DFT results

Crystal  Space group  Method  Result
SrTiTeO6  P-31c  DFT (r2SCAN)  modulus of the titanium nuclear quadrupole coupling e²Qq/h 9.87 MHz; highest nuclear quadrupole resonance frequency of titanium 2.12 MHz; main component V_zz of the EFG tensor at Te 0.70 ×10²¹ V/m²; quadrupole asymmetry parameter for tellurium 0.00; main component V_zz of the EFG tensor at O 9.05 ×10²¹ V/m²; quadrupole asymmetry parameter for oxygen 0.20
La2Ni2Zn  Immm  DFT (r2SCAN)  modulus of the nickel nuclear quadrupole coupling e²Qq/h 24.2 MHz; highest nuclear quadrupole resonance frequency of nickel 12.1 MHz; main component V_zz of the EFG tensor at Zn 7.52 ×10²¹ V/m²; quadrupole asymmetry parameter for zinc 0.63; modulus of the zinc nuclear quadrupole coupling e²Qq/h 22.2 MHz; highest nuclear quadrupole resonance frequency of zinc 6.23 MHz
CrNbO4 (chromium niobate)  Pbcn  r²SCAN+U  modulus of the niobium nuclear quadrupole coupling e²Qq/h 90.0 MHz; highest nuclear quadrupole resonance frequency of niobium 14.9 MHz
Y3RhAu2Zn3  P-62m  DFT (r2SCAN)  modulus of the zinc nuclear quadrupole coupling e²Qq/h 8.71 MHz; highest nuclear quadrupole resonance frequency of zinc 2.61 MHz